At the RPBE-D3//r2SCAN+rVV10 level, Ga(acac)3 adsorbed on α-cristobalite SiO2(101) with 4.9 single silanols per nm² (coverage 0.61 per nm², intact) (remark: the same calculation in r2SCAN+rVV10 missed its lab check) shows an E_ads (negative for stable adsorption) of -1.18 eV.

At the RPA+rSE@PBEsol//r2SCAN+rVV10 level, AlMe3 adsorbed on bare Si(111), with adatoms and rest atoms (2×2) (coverage 0.65 per nm², intact) (remark: not checked against measurements; counts from the monomer, though the vapour can be largely dimers; at best metastable, as a reacted form is lower in r2SCAN+rVV10) shows an E_ads (negative for stable adsorption) of -1.20 eV.

At the optB88-vdW//rev-vdW-DF2 level, SiH2F2/NiSi(010) (Ni/Si-terminated, axis convention b < a < c) (remark: the same calculation in rev-vdW-DF2 missed its lab check) shows an adsorption energy (negative values indicate binding) of -0.72 eV and an energy of formation from HF(g), SiH4(g) and H2(g) of -3.30 eV.

According to r2SCAN+rVV10, Hf(NEt2)4 adsorbed on amorphous HfO2 with 6.7 OH per nm² (coverage 0.42 per nm², intact) (remark: not checked against measurements; one small patch, and a learned potential made the glass; at best metastable, as a reacted form is lower in r2SCAN+rVV10) has an E_ads (negative for stable adsorption) of -1.51 eV.

According to RPBE//rev-vdW-DF2, CH2CO(ads) on Ru(0001) (remark: the same calculation in rev-vdW-DF2 missed its lab check) has an adsorption energy (negative values indicate binding) of -1.10 eV and an energy of formation from CH4(g), H2O(g) and H2(g) of 2.85 eV.

According to rev-vdW-DF2, CH2NH adsorbed at the Ni-terminated (100) face of δ-Ni2Si, with axes b < a < c (remark: this method missed its lab check) has an adsorption energy (negative values indicate binding) of -1.55 eV and an energy of formation from CH4(g), NH3(g) and H2(g) of 0.85 eV.

At the HSE06-D3//r2SCAN+rVV10 level, HCl adsorbed on chlorinated α-Al2O3(0001), with 5.1 terminal Cl and 5.1 bridging OH per nm² (coverage 0.73 per nm², intact) (remark: not checked against measurements) shows an E_ads (negative for stable adsorption) of -0.21 eV.

At the RPA@PBEsol//r2SCAN+rVV10 level, RuO4 adsorbed on the bare (110) facet of Mo (coverage 0.89 per nm², intact) (remark: not checked against measurements; partly dissociated, with a bond stretched by over 18%; at best metastable, as a reacted form is lower in r2SCAN+rVV10) shows an E_ads (negative for stable adsorption) of -8.04 eV.

At the r2SCAN+rVV10 level, AlMe2(OiPr) adsorbed on hydroxylated bixbyite Y2O3(111), with 3.1 bridging OH per nm² (coverage 0.52 per nm², intact) (remark: not checked against measurements; counts from the monomer, though the vapour can be largely dimers) shows an E_ads (negative for stable adsorption) of -3.59 eV.

According to HSE06-D3//r2SCAN+rVV10, SiH4 adsorbed on fluorinated monoclinic ZrO2(-111), with 18.0 F per nm² (coverage 0.75 per nm², intact) (remark: not checked against measurements; the surface is metastable, as it has a lower form) has an E_ads (negative for stable adsorption) of -0.38 eV.

At the ωB97M-V//r2SCAN+rVV10 level, SiMe3(OMe) adsorbed on β-Si3N4(0001) with 6.0 NH2 and 6.0 NH per nm² (coverage 0.67 per nm², intact) (remark: not checked against measurements) shows an E_ads (negative for stable adsorption) of -0.52 eV.